Simulation summary

When iridium replacing silicon (Ir_Si) in zinc-blende GeSi (an ordered alloy, net spin 0 μB at charge +1 and 1 μB at charge 0) is calculated with HISS (remark: from an extrapolated curve; such barriers missed their lab check, and real ones can be far lower), the height of the crossing point above the initial-state minimum in the configuration coordinate diagram, electron capture at q = +1 is 0.67 eV and the classical hole capture barrier at charge 0 from the configuration coordinate diagram is 0.63 eV.

We ran r2SCAN ΔSCF on r2SCAN+rVV10 geometries on a C atom (bonded to 3 H and N; one of 2 alike) of intact adsorbed SiH3(NMe2) on Mo(110) slab with a p(2×1) array of O adatoms in threefold-coordinated hollows (½ monolayer) (coverage 0.89 per nm²) (remark: not checked against measurements; at best metastable, as a reacted form is lower; the hole is probably overscreened in this small cell) and found that its core-level C 1s binding-energy shift (relative to C bonded to 3 H and N in gaseous SiH3(NMe2), after adding the adsorbate-free surface's work function) is -0.73 eV and its final-state (screening) part of the C 1s shift (relative to C bonded to 3 H and N in gaseous SiH3(NMe2), after adding the adsorbate-free surface's work function) is -1.60 eV.

We ran rev-vdW-DF2 on the reaction AlClI3* → AlClI2* + I* on Al/Cu-terminated η2-CuAl(001) (axes b < c < a) and found that its Al-I bond length in the transition state (breaking bond) is 3.43 angstrom, its absolute value of the transition-state imaginary frequency, frozen slab is 15 1/cm, its net adsorbate charge at the transition state from Bader analysis is -1.24 e and its ZPE difference between transition state and initial state is 0.00 eV.

We ran optB88-vdW//rev-vdW-DF2 on AlClF2* → AlClF* + F* over the clean Al-terminated D023-ZrAl3(110) surface (remark: this method puts whole depositions too far uphill) and found that its energy of reaction with all species adsorbed separately is 0.30 eV.

We ran G₀W₀@r2SCAN + r2SCAN relaxation energies on silicon at an interstitial site (Si_i) in tetragonal AlInP2 (space group P-4m2) (remark: a lower state may be missing; a charge may not be stable; not converged with the cell's size; not checked against measurements) and found that its (−1/0) thermodynamic transition level above the valence band edge is 2.22 eV and its (−2/−1) thermodynamic transition level above the valence band edge is 2.27 eV.

When the reaction W((CH3)3CN)* → W(CH3C(CH2)(CH3)N)* + H* on W(110) is calculated with RPBE//rev-vdW-DF2 (remark: a bond is so stretched that an adsorbate may be little more than its pieces; a ligand is bound by another atom than usual; the barrier may be too low, as DFT didn't follow the whole path), the reaction barrier measured from the adsorbed reactant is 0.72 eV.

We ran DFT (r2SCAN) on an In atom (bonded to 5 O; 3.76 Å from the defect) at an O vacancy holding one H (charge +1; as H on metal; the missing O was bonded to 2 In and 2 Zn; nearest metals Zn at 1.8 Å, Zn at 2.0 Å, In at 2.1 Å, In at 3.0 Å and In at 3.7 Å) in amorphous In-Zn mixed oxide with a molar In-to-Zn ratio of 2:1 (remark: such values missed their lab check, which had only other elements; a learned potential made the glass; includes a lasting rearrangement of the glass) and found that its ¹¹⁵In NMR quadrupolar coupling parameter C_Q is 127 MHz and its EFG asymmetry parameter η is 0.72.

We ran transition-state theory with Eckart tunneling on ωB97M-V//ωB97X-D3(BJ) on the gas-phase proton-transfer reaction SiBr4 + CH3SH → SiBr3SCH3 + HBr (remark: this method missed its lab check on rates; part of the path wasn't followed, so the barrier may be higher) and found that its log10(k∞/cm³ molecule⁻¹ s⁻¹) at 100 °C is -30.5, its log10(k∞/cm³ molecule⁻¹ s⁻¹) at 200 °C is -27.1, its log10(k∞/cm³ molecule⁻¹ s⁻¹) at 300 °C is -24.8 and its log10(k∞/cm³ molecule⁻¹ s⁻¹) at 400 °C is -23.2.

When an O vacancy near the interface of SiO2 on relaxed Si0.25Ge0.75(001) (1.5 Å into the amorphous SiO2 from interface 1, at a site bonded to 2 Si) is calculated with DFT (r2SCAN) (remark: one site in one model; one charge is only metastable; not converged with the cell's size; the same calculation in HSE06 missed its lab check), the energy of the +2/+1 transition level relative to the valence-band edge of Si0.25Ge0.75 is -0.55 eV and the energy of the +2/0 transition level relative to the valence-band edge of Si0.25Ge0.75 is -1.29 eV.

We ran DFT-PBEsol on Si grain-boundary diffusion in fcc Ir along the Σ5 (310)[001] symmetric tilt boundary (remark: the same calculation in r2SCAN missed its lab check) and found that its segregation energy relative to the most stable site in bulk Ir (negative = favourable) is -0.89 eV.

We ran B3LYP-D4/C-PCM on the reaction intermediate of Si–O bond cleavage by H2F3⁻ ions in water for Si(CH3)2(OH)-OSi(OH)3, a molecular cluster representing low-k SiCOH (3 further explicit waters, etchant at 1 mol/L, associative path; at this point: adduct) and found that its Si–O(leaving group) distance is 2.041 angstrom, its d(Si–F) of the new bond is 1.792 angstrom and its angle between the newly formed bond and the leaving-group bond is 172 degrees.

We ran hybrid DFT (HSE06) on a complex of fluorine replacing oxygen and fluorine replacing oxygen (F_O–F_O) in α-quartz GeO2 (space group P3121) (charge -1, spin 1/2, about C1 symmetry, nucleus: F with 1 Ge at 1.83 Å, part of the defect, 1.83 Å from the atom with the most spin) (remark: this charge is never the stable one) and found that its net unpaired spin inside the atomic Voronoi polyhedron is 0.012 electrons and its p-orbital spin population in the atom's PAW sphere is 0.004 electrons.

We ran r2SCAN on r2SCAN+rVV10 geometries on a C atom (bonded to 2 F and 2 C; one of 4 alike) of intact adsorbed octafluorocyclobutane on bare m-ZrO2(-111) surface (coverage 0.75 per nm²) and found that its Bader charge on C in the ground state is 1.31 e, its Bader charge on C in the core-hole state, including the charge of the hole is 0.41 e, its Bader electron gain ΔN of the adsorbate in response to core ionization (overestimates the transferred charge) is 0.08 and its initial-state ΔBE(C 1s) range across like atoms (max − min) is 0.22 eV.

We ran r2SCAN ΔSCF on a Zn atom (neighbours O at 1.87, 1.88 and 1.99 Å; nearest metal Zn at 2.84 Å; 2.83 Å from the defect) at an O vacancy (charge +2; the missing O was bonded to 2 Ga and 1 Zn; nearest metals Zn at 2.8 Å, Ga at 2.9 Å, Ga at 3.0 Å, Zn at 3.0 Å and Ga at 3.3 Å) in amorphous Ga-Zn mixed oxide with a molar Ga-to-Zn ratio of 1:2 (remark: not checked against measurements; a learned potential made the glass; includes a lasting rearrangement of the glass; without the cell's charged background, about 0.2 eV higher per unit of positive charge) and found that its Zn 2p XPS binding energy shift vs. the mean over Zn atoms in the defect-free film is 0.74 eV.

We ran r2SCAN+rVV10 on the band of the bend of CH bonded to two C and Ru (the 5th highest in wavenumber of 7 such; one mode per cell) at the reacting site after the step C5H5* → C5H4* + H* (earlier: Cp is adsorbed alone) on clean (0001) surface of ruthenium (1.0 nm² cell) (remark: such values missed their lab check in r2SCAN+rVV10; the product may have lower forms) and found that its harmonic normal-mode frequency is 873 1/cm and its harmonic vibrational frequency upon H-to-D isotopic substitution is 692 1/cm.

When gadolinium replacing zinc (Gd_Zn) in rhombohedral GaInO4Zn (space group R3m) (ordered model, charge +1, no free-carrier scattering, 1e20 defects/cm³, averaged over directions) is calculated with PBEsol (partly with r2SCAN force constants) + T-matrix and Boltzmann transport (remark: the same calculation in r2SCAN missed its lab check on dopants that give free carriers; the defect's scattering is probably a little low; the real, disordered material conducts heat much less well), the LTC at 300 K with the defect modelled solely by changes in interatomic force constants is 18.5 W m⁻¹ K⁻¹.

We ran ωB97M-V//ωB97X-D3(BJ) on gaseous ScCl3(NCMe) (name: (acetonitrile)trichloroscandium) and found that its change in anion energy upon optimization from the neutral structure (anion rearranges) is -1.21 eV.

When the aqueous cleavage of the Si-C bond of SiF3-CH2NH2 (a cluster model of a low-k film, as made or after a plasma) by HF (3 further explicit waters, etchant at 1 mol/L, associative path) is calculated with ωB97M-V/C-PCM//B3LYP-D4 (remark: this method missed its lab check), the Gibbs energy of activation at 25 °C taken as the largest increase from the reactants or any preceding minimum on or off the reaction path is 117.8 kJ/mol and the log10 of the per-bond transition state theory rate in s⁻¹ at 25 °C in 1 M etchant is -7.8.

We ran RPBE on r2SCAN+rVV10 geometries on a short-circuited Au(001)/KNbO3(001)/Au(001) capacitor with a tetragonal P4mm film (16 cation planes thick, ending in NbO2 below and KO above, fcc Au strained to fit the film, abrupt single-domain model, polarized toward the top interface, reached by spontaneous reversal from the opposite polarity) (remark: not checked against measurements; sensitive to the k-mesh; a band edge is near the Fermi level in r2SCAN+rVV10, so carriers may spill into the film) and found that its through-thickness electric field in the film (positive along P, negative against it) is 3.9 MV/cm.

We ran PBEsol on HSE06 geometries on a complex of magnesium replacing silicon and titanium replacing silicon (Mg_Si–Ti_Si) in β-N4Si3 (charge -1, spin 1/2, about C1 symmetry, nucleus: N with 3 Si at 1.74 to 1.76 Å, 2.86 Å from the atom with the most spin) and found that its ¹⁴N Fermi contact hyperfine constant is 3.72 MHz, its axial part b of the ¹⁴N hyperfine interaction (A∥ = a_iso + 2b) is 4.91 MHz, its CQ(¹⁴N) is -1.37 MHz and its net unpaired spin inside the atomic Voronoi polyhedron is 0.093 electrons.

When nickel replacing aluminum (Ni_Al) in AlN (charge +1, spin 1, about C3v symmetry, nucleus: Al with 4 N at 1.88 to 1.90 Å, 3.14 Å from the atom with the most spin, mean of 6 alike) is calculated with hybrid DFT (HSE06) (remark: may be spin-contaminated; the sign means little, as η is near 1), the e²qQ/h of ²⁷Al is 2.46 MHz and the EFG asymmetry parameter η is 0.93.

When F interstitial in 1:4:1 (In:Ga:Zn) amorphous In-Ga-Zn oxide (at a site where it rests at charge -1 as a fluoride ion, with F bonded to Ga at 1.84 Å, Ga at 2.19 Å, Fermi level at the conduction band minimum, against ½F2) is calculated with DFT (r2SCAN) (remark: a learned potential made the glass; not checked against measurements; one site in one model; includes a lasting rearrangement of the glass), the defect formation energy, q = -1 is -3.42 eV.

We ran DFT (r2SCAN) on a Zn atom (bonded to 4 O; 3.65 Å from the defect) at interstitial H (charge +1; as a hydroxyl; nearest metals Zn at 2.3 Å, In at 2.5 Å, In at 2.5 Å, In at 2.7 Å and In at 2.8 Å) in amorphous In-Zn mixed oxide with a molar In-to-Zn ratio of 1:3 (remark: not checked against measurements; a learned potential made the glass; without the cell's charged background, about 0.2 eV higher per unit of positive charge; with the core hole its sign may differ) and found that its Zn 1s binding energy shift without final-state effects, relative to the Zn average in the defect-free film is -0.14 eV and its ΔEB(Zn 1s, initial state) with respect to the same site in the defect-free cell is 0.02 eV.

We ran DFT (r2SCAN) on an O atom (bonded to 1 In and 2 Ga; 2.87 Å from the defect) at interstitial H (charge +1; as a hydroxyl; nearest metals In at 2.7 Å, In at 2.8 Å, Zn at 2.9 Å, Zn at 2.9 Å and Ga at 3.1 Å) in amorphous In-Ga-Zn-O (In:Ga:Zn = 1:1:2) (remark: such values missed their lab check; a learned potential made the glass) and found that its nuclear quadrupole coupling constant C_Q of ¹⁷O is 6.21 MHz and its EFG asymmetry parameter η is 0.08.

When the reaction SiH3Cl* → SiH3* + Cl* on Ni-terminated δ-Ni2Si(100) (axes b < a < c) precovered with 2.9 PF3 per nm² (1.05 nm² cell) is calculated with rev-vdW-DF2 (remark: the barrier may be too high, as the path starts above the reactants' lowest state; the layer rearranges into a higher form than its reference, and a lower one may exist), the Si-Cl bond length in the transition state (breaking bond) is 2.81 angstrom, the absolute value of the transition-state imaginary frequency, frozen slab is 115 1/cm, the net adsorbate charge at the transition state from Bader analysis is -0.31 e and the ZPE difference between transition state and initial state is -0.02 eV.

We ran LAK with a full core hole on r2SCAN geometries on an O atom (neighbours Ga at 1.95 Å (which has 5 O), In at 2.10 Å (6 O), In at 2.11 Å (6 O); 3.62 Å from the defect) at an O vacancy (charge 0; the missing O was bonded to 2 In and 1 Ga; nearest metals Ga at 1.6 Å, In at 1.9 Å, In at 2.4 Å, Ga at 3.0 Å and Ga at 3.4 Å) in amorphous In-Ga oxide (In:Ga = 1:2) (1 eV broadening, energy scale calibrated to ZnO's measured peak) (remark: not checked against measurements; a learned potential made the glass) and found that its σ_peak (O K-edge absorption, 1st of 4 peaks) is 0.93 Mb, its oxygen K-edge photoabsorption cross section at peak 2 of 4 is 0.90 Mb, its σ_peak (O K-edge XAS, peak 3 of 4) is 0.63 Mb and its O K-edge absorption cross section at the 4th of 4 peaks is 0.34 Mb.

We ran ωB97M-V/SMD//B3LYP-D4 with 12 explicit outer waters and a learned potential's vibrations on the aqueous conversion of [Fe(CN)3(H2O)3]⁻ (octahedral, quintet, ligand bound by 3 C) to [Fe(CN)3(H2O)3]⁻ (octahedral, singlet, ligand bound by 3 C) (ligand, in any protonation state: cyanide) (remark: not checked against measurements; unsure by about 10 kJ/mol; a species may have a lower form) and found that its standard free energy change ΔG° at 25 °C is 23.0 kJ/mol.

When S on O's site next to Ti on Hf's site in monoclinic HfO2 (space group P21/c) (charge +2, on the O site with 3 Hf at 2.04 to 2.14 Å) is calculated with DFT (r2SCAN), the Q_O (Bader, single atom at r = 1.9 Å from the defect centre) is -1.20 e, the O QTAIM charge (single atom, 2.2 Å from the defect centre, lower-valued of 2 site types there) is -1.33 e, the q_Bader(O) for one atom 2.2 Å from the defect center (higher of 2 distinct values at this distance) is -1.27 e, the Q_O (Bader, single atom at r = 2.7 Å from the defect centre) is -1.30 e, the Q_Hf (Bader, single atom at r = 2.8 Å from the defect centre) is 2.61 e and the Q_O (Bader, single atom at r = 2.9 Å from the defect centre) is -1.28 e.

We ran LAK ΔSCF on r2SCAN geometries on a Ga atom (with a share of the trapped electrons; neighbours O at 1.84, 1.95 and 2.07 Å; nearest metal Ga at 2.64 Å; 1.54 Å from the defect) at an O vacancy (charge 0; the missing O was bonded to 3 Ga; nearest metals Ga at 1.4 Å, Ga at 1.5 Å, Ga at 2.8 Å, Ga at 3.4 Å and Ga at 3.6 Å) in amorphous Ga-Zn mixed oxide with a molar Ga-to-Zn ratio of 2:1 (remark: not checked against measurements; a learned potential made the glass; includes a lasting rearrangement of the glass) and found that its Ga 2p XPS binding energy shift vs. the mean over Ga atoms in the defect-free film is -0.40 eV.

We ran HSE06 on r2SCAN geometries on an O atom (bonded to 1 In and 2 Ga; 3.34 Å from the defect) at an O vacancy (charge +2; the missing O was bonded to 1 In, 1 Ga and 1 Zn; nearest metals Zn at 2.5 Å, In at 2.8 Å, Ga at 2.9 Å, Ga at 3.2 Å and Zn at 3.3 Å) in amorphous In-Ga-Zn-O (In:Ga:Zn = 1:2:1) (remark: such values missed their lab check; a learned potential made the glass) and found that its nuclear quadrupole coupling constant C_Q of ¹⁷O is 5.56 MHz.

We ran ωB97X-D3(BJ) on the pre-reaction complex of the gas-phase protolysis WO(CH3O)3Cl + CH3OH → WO(CH3O)4 + HCl (singlet) and found that its S_rel (298 K, 1 bar, separated reactants as zero) is -173.8 J/(mol K) and its overall charge on the first reactant's atoms by Hirshfeld (stockholder) partitioning is -0.16 e.

When manganese at an interstitial site (Mn_i) in cubic O3SrTi (space group Pm-3m) is calculated with r2SCAN with HSE06 band edges (remark: a lower state may be missing), the ZPL position for hole capture by a center of charge +2 is 2.30 eV, the Franck-Condon shift dFC for capture of a hole by a center of charge +2 is 0.46 eV, the average phonon energy for hole capture in charge state +2 is 76 meV, the lower bound to the Huang-Rhys S factor for hole capture at a centre in charge state +2 is 6.1, the crossing-point barrier for nonradiative multiphonon hole capture by the center in charge state +2 is 1.85 eV and the emission linewidth at 300 K for hole capture by the +2 charge state is 0.46 eV.